Simulation summary

| compound | symmetry | method | result |
|---|---|---|---|
| Y3RuAg | C2/m, #12 | r2SCAN | plasma frequency ω_p 2.43 eV; root-mean-square Fermi velocity 3.04 ×10⁵ m/s; ρ_0 × λ 27.5 ×10⁻¹⁶ Ω m²; smallest principal plasma frequency 2.25 eV; largest principal plasma frequency 2.67 eV; ρλ product along the best axis 23.0 ×10⁻¹⁶ Ω m² |
| Ba2Cu2FeO6 | C2/m, #12 | r2SCAN+U | plasma frequency ω_p 1.55 eV; root-mean-square Fermi velocity 2.40 ×10⁵ m/s; ρ_0 × λ 52.5 ×10⁻¹⁶ Ω m²; smallest principal plasma frequency 0.91 eV; largest principal plasma frequency 1.84 eV; ρλ product along the best axis 38.2 ×10⁻¹⁶ Ω m² |
| SrTaRh2 | P4/mmm, #123 | r2SCAN | plasma frequency ω_p 3.97 eV; root-mean-square Fermi velocity 3.82 ×10⁵ m/s; ρ_0 × λ 13.3 ×10⁻¹⁶ Ω m²; smallest principal plasma frequency 2.85 eV; largest principal plasma frequency 4.43 eV; ρλ product along the best axis 11.5 ×10⁻¹⁶ Ω m² |
| Ni2PdCu6 | P-6m2, #187 | r2SCAN | plasma frequency ω_p 6.31 eV; root-mean-square Fermi velocity 6.18 ×10⁵ m/s; ρ_0 × λ 7.99 ×10⁻¹⁶ Ω m²; smallest principal plasma frequency 4.73 eV; largest principal plasma frequency 6.96 eV; ρλ product along the best axis 6.39 ×10⁻¹⁶ Ω m² |
| TiNbAs | Pmmn, #59 | r2SCAN | plasma frequency ω_p 3.38 eV; root-mean-square Fermi velocity 3.51 ×10⁵ m/s; ρ_0 × λ 16.8 ×10⁻¹⁶ Ω m²; smallest principal plasma frequency 2.67 eV; largest principal plasma frequency 3.74 eV; ρλ product along the best axis 14.7 ×10⁻¹⁶ Ω m² |
| Ti2Co3Ge2 | R3m, #160 | r2SCAN | plasma frequency ω_p 1.70 eV; root-mean-square Fermi velocity 1.64 ×10⁵ m/s; ρ_0 × λ 29.8 ×10⁻¹⁶ Ω m²; smallest principal plasma frequency 1.68 eV; largest principal plasma frequency 1.71 eV; ρλ product along the best axis 29.4 ×10⁻¹⁶ Ω m² |
| Au3InSn2 | I4/mmm, #139 | r2SCAN | plasma frequency ω_p 8.97 eV; root-mean-square Fermi velocity 12.9 ×10⁵ m/s; ρ_0 × λ 8.25 ×10⁻¹⁶ Ω m²; smallest principal plasma frequency 8.91 eV; largest principal plasma frequency 9.10 eV; ρλ product along the best axis 8.22 ×10⁻¹⁶ Ω m² |
| Ti3In | Pm-3m | r2SCAN | plasma frequency ω_p 3.03 eV; root-mean-square Fermi velocity 3.35 ×10⁵ m/s; ρ_0 × λ 19.0 ×10⁻¹⁶ Ω m²; transport spin polarization P_t 22 % |
| La2ScPt3Sn4 | P-4m2, #115 | r2SCAN | plasma frequency ω_p 3.38 eV; root-mean-square Fermi velocity 5.14 ×10⁵ m/s; ρ_0 × λ 23.6 ×10⁻¹⁶ Ω m²; smallest principal plasma frequency 1.61 eV; largest principal plasma frequency 3.98 eV; ρλ product along the best axis 17.4 ×10⁻¹⁶ Ω m² |
| Ca6In2ON | Fm-3m, #225 | r2SCAN | plasma frequency ω_p 3.94 eV; root-mean-square Fermi velocity 4.89 ×10⁵ m/s; ρ_0 × λ 16.9 ×10⁻¹⁶ Ω m²; transport spin polarization P_t -4 % |
| Sr3In | P4/mmm, #123 | r2SCAN | plasma frequency ω_p 3.32 eV; root-mean-square Fermi velocity 5.29 ×10⁵ m/s; ρ_0 × λ 24.9 ×10⁻¹⁶ Ω m²; smallest principal plasma frequency 3.28 eV; largest principal plasma frequency 3.41 eV; ρλ product along the best axis 22.3 ×10⁻¹⁶ Ω m² |
| Cr6GaAs | R-3, #148 | r2SCAN | plasma frequency ω_p 0.79 eV; root-mean-square Fermi velocity 1.37 ×10⁵ m/s; ρ_0 × λ 138 ×10⁻¹⁶ Ω m²; smallest principal plasma frequency 0.70 eV; largest principal plasma frequency 0.94 eV; ρλ product along the best axis 91.2 ×10⁻¹⁶ Ω m² |